First-principles data

PBEsol at r2SCAN's lattice gives S on C's site next to S on C's site in 4H-SiC (P63mc) (4H polytype, charge +1, Cs symmetry) an average distance between the defect S atom and 3 neighboring Si atoms of 2.169 angstrom.